Task: estimate the DFT-PBE result for AlInGaN$_{3}$ (I4mm).
Answer: density 6.259 g/cm³, mean distance to the nearest neighbour 2.016 Å, lattice constant a 2.962 Å, lattice constant c 15.33 Å and mean distance from the Al site to its 6 nearest neighbours 2.214 Å

Q: What does DFT-PBE give for Ti$_{6}$Co$_{8}$Ni$_{8}$Si$_{7}$ (Fm-3m)?
A: The net moment is 0.00 μB/atom.